Computed values

optB88-vdW//rev-vdW-DF2 gives the reaction Ir(C2H4)2(Cp)* → Ir(cyclo[CCHCHCHCH])(C2H4)2* + H* on Ir(211) precovered with 5.5 H per nm² (1.82 nm² cell) (remark: the same calculation in rev-vdW-DF2 missed its lab check on clean surfaces' barriers) a forward activation barrier from the adsorbed reactant of 1.03 eV and a TS energy vs. gas-phase reactant of -1.47 eV.
rev-vdW-DF2 predicts that the reaction Al(CH3CH(CH2)CH3)3* → Al(CH3CH(CH2)CH3)2* + CH3CH(CH2)CH3* on Al/Ni-terminated NiAl(110) precovered with 3.0 (Cp) per nm² (slab cell with a surface area of 1.64 nm²) (remark: this method missed its lab check on clean surfaces' barriers; it may split as it lands; the barrier may be too high, as the path starts above the reactants' lowest state; the saddle has no imaginary mode on a rigid slab) has a forward activation barrier from the adsorbed reactant of 1.81 eV.
r2SCAN+rVV10//rev-vdW-DF2 predicts that the reaction Ru(cymene)(chd)* → Ru(cyclo[C(C(CH3)2)CHCHC(CH3)CHCH])(chd)* + H* on Ru(10-11) (chd: 1,3-cyclohexadiene, cymene: p-cymene) (remark: the same calculation in rev-vdW-DF2 missed its lab check) has a forward activation barrier from the adsorbed reactant of 0.27 eV and a TS energy vs. gas-phase reactant of -2.23 eV.
RPBE//rev-vdW-DF2 gives bond cleavage in Ta(NH3)Br* yielding Ta(NH3)* + Br* on ε-TaN(10-11) terminated by N atoms a forward activation barrier from the adsorbed reactant of 0.32 eV.
rev-vdW-DF2 gives AlCl2(ads) → AlCl(ads) + Cl(ads) on Al-terminated γ-TiAl(110) (remark: this method missed its lab check) a forward activation barrier from the adsorbed reactant of 0.32 eV.
r2SCAN+rVV10//rev-vdW-DF2 predicts that the reaction cyclo[CH(SiH3)CHCHCHCH]* → cyclo[CH(SiH2)CHCHCHCH]* + H* on Co/Si-terminated CoSi2(110) (remark: the same calculation in rev-vdW-DF2 missed its lab check; it probably has a faster way to split; DFT didn't follow the whole path) has a forward activation barrier from the adsorbed reactant of 0.21 eV and a TS energy vs. gas-phase reactant of -1.49 eV.
RPBE//rev-vdW-DF2 predicts that the reaction Mo(C6H6)(CO)2* → Mo(C6H6)(CO)* + CO* on Mo(110) (remark: the saddle has no imaginary mode on a rigid slab; the barrier may be too low, as DFT didn't follow the whole path) has a forward activation barrier from the adsorbed reactant of 0.57 eV.
RPBE//rev-vdW-DF2 predicts that *SiBrCH3 → *CH3 + *SiBr on the Si-terminated (111) facet of C54-TiSi2 has a forward activation barrier from the adsorbed reactant of 1.39 eV.
rev-vdW-DF2 gives the reaction Ti(NH)F3* → TiNF3* + H* on N/Ti-terminated TiN(100) (remark: this method missed its lab check) a forward activation barrier from the adsorbed reactant of 1.44 eV.
rev-vdW-DF2 gives the reaction CH3CH(CH3)C(CH3)CH3* → CH3C(CH3)C(CH3)CH3* + H* on Al-terminated RuAl(100) (remark: this method missed its lab check) a forward activation barrier from the adsorbed reactant of 1.01 eV.
r2SCAN+rVV10//rev-vdW-DF2 gives SiF2I* ⟶ SiF2* + I* at the Ni-terminated (100) facet of δ-phase Ni2Si (lattice constants b < a < c) (remark: the same calculation in rev-vdW-DF2 missed its lab check; a bond is so stretched that an adsorbate may be little more than its pieces) a forward activation barrier from the adsorbed reactant of 0.26 eV.
r2SCAN+rVV10//rev-vdW-DF2 gives the reaction Cu(P(CH3)3)(acac)* → Cu(CH3C(O)CHC(CH2)O)(P(CH3)3)* + H* on Al-terminated θ-CuAl2(001) (acac: acetylacetonate) (remark: the same calculation in rev-vdW-DF2 missed its lab check; a bond is so stretched that an adsorbate may be little more than its pieces; a reactant or product has no intact minimum) a forward activation barrier from the adsorbed reactant of 1.81 eV.
rev-vdW-DF2 gives the reaction Mo(NH)I2* → Mo(HI)NI* on Mo/N-terminated β-Mo2N(001) (remark: this method missed its lab check; the program warned about an electronic state; only an estimate, as no saddle converged; a reactant or product has no intact minimum) a forward activation barrier from the adsorbed reactant of 2.47 eV.
RPBE//rev-vdW-DF2 gives Mo–F bond scission in MoF* to give Mo* and F* on Si-terminated hexagonal MoSi2(10-11) (remark: the saddle has no imaginary mode on a rigid slab; an earlier saddle may be higher) a forward activation barrier from the adsorbed reactant of 1.09 eV.
RPBE//rev-vdW-DF2 gives the elementary step H2* → 2H* on Rh(111) with an O precoverage of 7.9 × 10¹⁴ atoms/cm² (slab cell with a surface area of 1.01 nm²) (remark: the layer rearranges into a higher form than its reference, and a lower one may exist; the search may have missed a lower arrangement of the layer; getting through the layer probably has a higher barrier) a forward activation barrier from the adsorbed reactant of 0.45 eV, a reverse activation energy relative to the separately adsorbed products of 0.53 eV and a TS energy vs. gas-phase reactant of 0.47 eV.
rev-vdW-DF2 predicts that CH2C(CH)CH2(ads) → CH2CCH2(ads) + CH(ads) on Si-terminated t-WSi2(112) (remark: this method missed its lab check; the barrier may be too low, as DFT didn't follow the whole path) has a forward activation barrier from the adsorbed reactant of 1.43 eV.